* CsKMgF4 [I4mm]: r2SCAN meta-GGA energy offset between the first and second valence bands 0.00 eV
* Cs4GeO4 [P-1]: r2SCAN meta-GGA energy offset between the first and second valence bands 0.00 eV